revTPSS predicts that PdRuFe4 (Cmmm) (1 + 1 superlattice) has a net spin moment of 1.93 μB per atom.
HSE03 predicts that Mn2Ni2SeSTe2 (P3m1) (1 + 1 superlattice) (remark: doubtful) has a net spin moment of 0.75 μB per atom.
PBE+U predicts that VNbO4 (I-4m2) has a net spin moment of 0.33 μB per atom.
WC predicts that a 2D sheet of VTe2 (two layers, turned 180°, Te over Te) has a net spin moment of 0.33 μB per atom.
PBEsol predicts that Co2PdPtNi4 (P2/m, No. 10) (2 + 2 superlattice) has a net spin moment of 0.85 μB per atom.
PBE predicts that Cu2AlInO4 (P3m1, No. 156) (2 + 2 superlattice) has a net spin moment of 0.03 μB per atom.
rev-vdW-DF2 gives a 2D sheet of CrPI (two layers, turned 180°, P over a hollow) a net spin moment of 0.67 μB per atom.
WC gives Ni2MnFe (P-6m2, No. 187) (2 + 2 superlattice) a net spin moment of 0.71 μB per atom.